DFT results

Formula	Space group	System	Theory	Remark	¹⁴N A-tensor eigenvalue of smallest magnitude [MHz]	Nitrogen-14 hyperfine interaction tensor eigenvalue with the middle absolute value [MHz]	¹⁴N hyperfine A-tensor eigenvalue with the largest absolute value [MHz]	Core contribution to A_iso(¹⁴N) [MHz]
h-boron nitride	-	complex formed by a nitrogen-on-boron antisite defect and an aluminum substitutional on boron, at the measured lattice, charge -1, spin 1/2, about C1 symmetry, nucleus: N with 3 B at 1.43 to 1.48 Å, 1.48 Å from the atom with the most spin, the higher in isotropic coupling's size of 2 such	HSE06	this charge is never the stable one; a lower, rearranged state exists	7.80	8.07	14.6	-1.70
aluminium nitride	-	potassium substitutional on aluminum, charge +1, spin 3/2, about C3v symmetry, nucleus: N with 3 Al at 1.89 to 1.91 Å and 1 K at 2.33 Å, with the most spin, mean of 3 alike	HSE06	a state with opposed spins is lower; the ground state is unsure	-4.97	-4.98	33.1	-12.6
β-Si3N4	P63/m	B on Si's site next to Ge on Si's site, charge 0, spin 1/2, about Cs symmetry, nucleus: N with 1 B at 1.58 Å and 2 Si at 1.73 Å, 2.59 Å from the atom with the most spin, mean of 2 alike	HSE06	-	1.50	1.55	6.65	-1.49
cubic yttrium sesquioxide	-	complex formed by a nitrogen substitutional on oxygen and a germanium substitutional on yttrium, charge +1, spin 1/2, on the Y site with 6 O at a mean 2.28 Å, about C1 symmetry, nucleus: N with 1 Ge at 1.86 Å and 3 Y at 2.54 to 2.64 Å, part of the defect and with the most spin	HSE06	-	-15.3	-15.7	98.6	-39.0
sinoite (disilicon dinitride oxide)	-	cobalt substitutional on silicon, charge +1, spin 3, about C1 symmetry, nucleus: N with 2 Si at 1.75 to 1.76 Å and 1 Co at 1.91 Å, 1.91 Å from the atom with the most spin	HSE06	-	4.13	8.19	20.2	-6.44